orthorhombic GeNb<sub>2</sub>Zr (space group Cmcm); r2SCAN meta-GGA; mean Bader basin volume (Zr) 16.0 Å³; mean Bader basin volume (Nb) 17.5 Å³; mean Bader basin volume (Ge) 23.1 Å³
monoclinic Ag<sub>7</sub>Pt<sub>5</sub> (space group Pm); r2SCAN meta-GGA; mean Bader basin volume (Pt) 17.5 Å³; mean Bader basin volume (Ag) 15.4 Å³
Mg6AuGa2 (space group P-62m); r2SCAN meta-GGA; permittivity at 633 nm (ε1) -25; permittivity at 633 nm (ε2) 26
Ni5Al2Ge (space group I4/mmm); r2SCAN meta-GGA; plasma frequency 4.13 eV; rms Fermi velocity 3.94 ×10⁵ m/s; resistivity times mean free path 12.6 ×10⁻¹⁶ Ω m²; lowest plasma frequency 3.98 eV; highest plasma frequency 4.21 eV; resistivity times mean free path along best axis 11.6 ×10⁻¹⁶ Ω m²
rhombohedral Au<sub>4</sub>CuGa<sub>2</sub>Y (space group R-3m); r2SCAN meta-GGA; interband ε2 (0.5 eV) 60; interband ε2 (0.75 eV) 54; interband ε2 (1 eV) 50; interband ε2 (1.25 eV) 40; interband ε2 (1.5 eV) 28; interband ε2 (2 eV) 11
SrLa3Sb3 (space group P213); r2SCAN+rVV10; magnetisation 0.094 T; spin polarisation at Fermi level 56 %
orthorhombic IrNiRu (space group Ama2), 193Ir Mössbauer spectrum; r2SCAN meta-GGA; isomer shift against Ir metal (Ir) 0.88 mm/s
cubic GaSbV<sub>6</sub> (space group Pm-3); r2SCAN meta-GGA; quadrupole coupling size (Ga) 0.852 MHz; highest NQR line (Ga) 0.432 MHz; field gradient Vzz (Sb) 0.54 ×10²¹ V/m²; field gradient's asymmetry (Sb) 0.27; quadrupole coupling size (Sb) 7.12 MHz; highest NQR line (Sb) 2.11 MHz
tetragonal Al<sub>2</sub>Cu<sub>2</sub>PdPtTi<sub>2</sub> (space group P-4m2); r2SCAN meta-GGA; interband ε2 (0.5 eV) 1.2; interband ε2 (0.75 eV) 8.2; interband ε2 (1 eV) 53; interband ε2 (1.25 eV) 43; interband ε2 (1.5 eV) 25; interband ε2 (2 eV) 17
MnPd4In (space group C2/m); r2SCAN meta-GGA; magnetic moment 0.00 μB per atom
orthorhombic In<sub>2</sub>Pd<sub>8</sub>Se (space group Immm); r2SCAN meta-GGA; resistivity times mean free path along worst axis 24.5 ×10⁻¹⁶ Ω m²
monoclinic BeH<sub>3</sub>P (space group C2); r2SCAN + SOC; valence spin splitting 5 meV; conduction spin splitting 0.00 meV
tetragonal AsSn<sub>3</sub>Te<sub>2</sub> (space group I4/mmm); r2SCAN+rVV10; plasma frequency 4.39 eV; rms Fermi velocity 6.29 ×10⁵ m/s; resistivity times mean free path 18.4 ×10⁻¹⁶ Ω m²; lowest plasma frequency 2.93 eV; highest plasma frequency 4.97 eV; resistivity times mean free path along best axis 14.5 ×10⁻¹⁶ Ω m²
half-Heusler ScPdSb (space group F-43m); r2SCAN meta-GGA; formation energy -1.14 eV per atom
orthorhombic Au<sub>5</sub>CaGe<sub>2</sub> (space group Immm); r2SCAN meta-GGA; formation energy -0.27 eV per atom
orthorhombic Sb<sub>2</sub>ScY (space group Pmmn); r2SCAN+rVV10; plasma frequency 2.33 eV; rms Fermi velocity 6.65 ×10⁵ m/s; resistivity times mean free path 62.1 ×10⁻¹⁶ Ω m²; lowest plasma frequency 2.28 eV; highest plasma frequency 2.42 eV; resistivity times mean free path along best axis 57.9 ×10⁻¹⁶ Ω m²
orthorhombic BaCr<sub>2</sub>La<sub>2</sub>O<sub>9</sub>Ti (space group Cmmm); r2SCAN+U; bulk over shear modulus 1.65; longitudinal sound speed 7.27 km/s; transverse sound speed 4.21 km/s; mean sound speed 4.67 km/s; Debye temperature 607 K; minimum lattice thermal conductivity 1.7 W/(m K)
monoclinic Mg<sub>6</sub>PtZn<sub>5</sub> (space group P2/m); r2SCAN meta-GGA; nearest neighbours (Mg–Zn) 2.73 Å; nearest neighbours (Mg–Pt) 2.74 Å
tetragonal Fe<sub>2</sub>HgS<sub>2</sub> (space group I4/mmm); r2SCAN+rVV10; magnetic moment 0.00 μB per atom
rhombohedral Br<sub>6</sub>MnRb<sub>4</sub> (space group R-3c); r2SCAN+U+rVV10; distance to the next valence band of its spin 0.00 eV
Ra2LaCu2TaO8 (space group P4/mmm); r2SCAN meta-GGA; electron effective mass 0.95 electron masses
monoclinic CuPd<sub>2</sub>Pt<sub>8</sub> (space group C2/m); r2SCAN meta-GGA; nearest neighbours (Pd–Cu) 2.66 Å; nearest neighbours (Pt–Pt) 2.67 Å
trigonal Cu<sub>4</sub>Pd<sub>7</sub>Ti (space group P-3m1); r2SCAN meta-GGA; mean interband ε2 from 800 to 2500 nm 47
tetragonal MgNSnY<sub>2</sub> (space group P4/mmm); r2SCAN meta-GGA; plasma frequency 3.73 eV; rms Fermi velocity 5.30 ×10⁵ m/s; resistivity times mean free path 19.1 ×10⁻¹⁶ Ω m²; lowest plasma frequency 3.66 eV; highest plasma frequency 3.87 eV; resistivity times mean free path along best axis 18.3 ×10⁻¹⁶ Ω m²
monoclinic NiRuSe<sub>4</sub> (space group P2<sub>1</sub>/c); r2SCAN meta-GGA; volume 18.0 Å³ per atom
Tl2TcF7 (space group C2/c); r2SCAN meta-GGA; nearest neighbours (Tc–F) 1.92 Å; nearest neighbours (Tl–F) 2.70 Å
rhombohedral GaRu<sub>2</sub>Sc<sub>4</sub>Sn (space group R-3m); r2SCAN meta-GGA; electrons per atom (filled shells, Sc 3d) 1.9; band centre from the Fermi level (filled shells, Sc 3d) -2.09 eV; electrons per atom (filled shells, Ru 4d) 7.5; band centre from the Fermi level (filled shells, Ru 4d) -2.12 eV; electrons per atom (filled shells, Ga 4s) 1.2; band centre from the Fermi level (filled shells, Ga 4s) -6.95 eV
hexagonal In<sub>2</sub>RhY<sub>6</sub> (space group P-62m); r2SCAN meta-GGA; magnetisation 0.12 T; spin polarisation at Fermi level 47 %
trigonal NiSe (space group P-3m1); r2SCAN+rVV10; nearest neighbours (Ni–Se) 2.30 Å
tetragonal AgPd<sub>6</sub>W (space group P4/mmm); r2SCAN meta-GGA; unscreened plasma energy of free electrons 3.28 eV; least unscreened plasma energy over polarisations 1.60 eV; lowest plasmon 21.93 eV; plasmonic quality −ε1/ε2 at 633 nm 0.14; sunlight absorbed by an opaque piece 35 %; daylight through a 10 nm film 11 %
orthorhombic Ag<sub>5</sub>AlZn<sub>6</sub> (space group Immm); r2SCAN meta-GGA; field gradient Vzz (Al) -0.29 ×10²¹ V/m²; field gradient's asymmetry (Al) 0.38; quadrupole coupling size (Al) 1.03 MHz; highest NQR line (Al) 0.301 MHz
monoclinic Mo<sub>5</sub>V<sub>4</sub>W<sub>4</sub> (space group C2/m); r2SCAN meta-GGA; plasma frequency 6.10 eV; rms Fermi velocity 6.76 ×10⁵ m/s; resistivity times mean free path 9.49 ×10⁻¹⁶ Ω m²; lowest plasma frequency 5.94 eV; highest plasma frequency 6.37 eV; resistivity times mean free path along best axis 8.59 ×10⁻¹⁶ Ω m²